formula & symmetry & system & functional & remark & result \\
\hline
BaV2SnO6 & P4/mmm & - & SevenNet-l3i5 (machine-learned potential) & - & cell volume per atom 12.4 Å³ per atom \\
ordered Si$_{1.5}$Sn$_{0.5}$C & No. 156 & - & PBEsol & - & stiffness matrix element C33 308.2 GPa; stiffness matrix element C44 66.07 GPa; Poisson's ratio ν$_H$ in the Hill approximation 0.270; Vickers hardness (empirical model) 10.24 GPa; v$_L$ (polycrystal) 7.199 km s⁻¹; transverse sound velocity v$_t$ of the polycrystalline aggregate 4.039 km s⁻¹ \\
SrHSeBr & P63mc & - & AM05 & without LO-TO splitting & highest optical phonon frequency at Γ 2348 cm⁻¹ \\
Ti2CoZn & P4/mmm & - & PET-OMat-S (machine-learned potential) & - & compression modulus 134 GPa \\
AlNbNi$_2$ & No. 123 & - & PET-OMat-S (machine-learned potential) & - & shear modulus (VRH average) 81.23 GPa; aggregate Young's modulus Y (VRH) 210.7 GPa; stiffness matrix element C11 251.3 GPa; stiffness matrix element C12 133.5 GPa; stiffness matrix element C13 136.5 GPa; stiffness matrix element C33 240.9 GPa \\
CrMo$_5$Ta$_6$ & No. 71 & under biaxial strain of +3% in the (010) plane & r2SCAN & - & cell volume per atom 16.9 Å³ per atom \\
LaPtSiSn & No. 63 & - & PET-OMat-S (machine-learned potential) & - & ΔH$_f$ -0.99 eV/atom \\
C2N2Te3 & Pnma & - & LDA & - & lowest ω$_{opt}$(Γ) (< 0 if imaginary) 27.47 cm⁻¹ \\